| Crystal | Case | Method | Remark | Result |
|---|---|---|---|---|
| CHNH(ads) on Co(0001) | - | rev-vdW-DF2 | this method missed its lab check | ΔE_form with CH4, NH3 and H2 gases as the energy reference 1.11 eV |
| Cl on O's site in amorphous InGaZnO4 of low density (5.24 g/cm³) | at an O site originally bonded to Ga at 1.82 Å, In at 2.15 Å, In at 2.19 Å, Fermi level at the conduction band minimum, against ½Cl2 and ½O2 | r2SCAN meta-GGA | a learned potential made the glass; not checked against measurements; one site in one model | defect formation energy, q = +1 1.09 eV |
| Ru(CH2CHCHCH2) on O-precovered Ru(0001) (11.8 O/nm²) | in-plane cell area 1.02 nm² | r2SCAN+rVV10//rev-vdW-DF2 | the same calculation in rev-vdW-DF2 missed its lab check on clean surfaces | formation energy, ΔE_form, using solid Ru, CH4 gas and H2 gas as references 4.87 eV; change in adsorption energy relative to the clean surface (positive = weaker binding) 0.87 eV |
| RhCl2(ads) on Rh(111) | - | rev-vdW-DF2 | this method missed its lab check | formation energy, ΔE_form, using solid Rh, HCl gas and H2 gas as references -1.26 eV |
| Mo(PF2)(ads) on Mo(110) | - | r2SCAN+rVV10//rev-vdW-DF2 | the same calculation in rev-vdW-DF2 missed its lab check; some starts fell apart, so it may be short-lived | formation energy referenced to solid Mo and gas-phase HF, PH3 and H2 -1.62 eV |
| Mo(NH2)I4 adsorbed on Mo/N-terminated β-Mo2N(001) | - | r2SCAN+rVV10//rev-vdW-DF2 | the same calculation in rev-vdW-DF2 missed its lab check; some starts fell apart, so it may be short-lived | formation energy referenced to solid Mo and gas-phase HI, NH3 and H2 -8.84 eV |
| H_i near the interfaces of HfO2 with a SiO2 interlayer on Si(110) | 2.7 Å into the amorphous SiO2 from interface 4, the lower (110) face of Si against SiO2, bonded to 1 O at charge +1, bonded to 1 H at charge -1, Fermi level at the VBM of Si, against H2 molecules | r2SCAN meta-GGA | one site in one model; the defect moves or rebonds away from this site; not checked against measurements | formation energy (q = 0) 1.06 eV; formation energy (q = -1) 1.64 eV |
| adsorbed CH3NCH on Si-terminated CoSi2(111) | - | RPBE//rev-vdW-DF2 | the same calculation in rev-vdW-DF2 missed its lab check | ΔE_form with CH4, NH3 and H2 gases as the energy reference 2.81 eV |
| substitutional N at the O site in a-InGaZnO with In:Ga:Zn = 1:3:2 | EF at the CB minimum, chemical potentials set to half the N2 and O2 energies, oxygen site previously 1.84 Å from Ga, 1.89 Å from Zn and 2.16 Å from In | HISS | a learned potential made the glass; not checked against measurements, and a related check on crystals missed; one site in one model; may include the glass's own relaxation | defect formation energy, q = +1 6.69 eV; defect formation energy, q = -1 3.58 eV |
| Rh(acac) adsorbed on Al/Rh-terminated RhAl(110) | acac: acetylacetonate | r2SCAN+rVV10//rev-vdW-DF2 | the same calculation in rev-vdW-DF2 missed its lab check | formation energy referenced to solid Rh and gas-phase CH4, H2O and H2 5.27 eV |
| adsorbed Ir(C2H4)(acac) on the iridium (211) surface | acac: acetylacetonate | r2SCAN+rVV10//rev-vdW-DF2 | the same calculation in rev-vdW-DF2 missed its lab check | formation energy referenced to solid Ir and gas-phase CH4, H2O and H2 4.90 eV |
| adsorbed RuI2 on Al-terminated RuAl(100) | - | rev-vdW-DF2 | this method missed its lab check | formation energy, ΔE_form, using solid Ru, HI gas and H2 gas as references -2.50 eV |